* CaPO3 (R-3): Hartree-Fock onset of strong absorption (10 per μm) 10.97 eV, reflectance at 589 nm 7.853 %, refractive index at 589 nm 1.779, extinction coefficient at 589 nm 0.000, refractive index at 193 nm 1.880, extinction coefficient at 193 nm 0.000
* As$_6$La$_5$Y (C2/m, No. 12): r²SCAN volume 29 Å³ per atom
* KLiPb2S3 (Cm): r²SCAN mean electron effective mass 0.85 electron masses
* RbV2S2O (P4/mmm): MACE-MPA-0 (machine-learned potential) bulk modulus 32 GPa
* FeGe$_2$Sc$_2$Sn$_4$ (I4/mmm, No. 139): MACE-MPA-0 (machine-learned potential) elastic constant C44 0.42 GPa, Poisson's ratio (Hill average) 0.447, longitudinal speed of sound in a polycrystal 3.406 km/s, transverse speed of sound in a polycrystal 1.052 km/s, elastic Debye temperature 127.9 K
* Al$_2$NbO$_8$V (Pmma, No. 51), +2.4% biaxial strain in the (001) plane: r²SCAN volume 12 Å³ per atom
* As$_2$MnNiSr (I-4m2, No. 119): LDA theoretical band gap 0.0 eV
* C$_{10}$H$_7$F$_2$N$_3$O (P-1, No. 2): HSE03 theoretical band gap 4.1 eV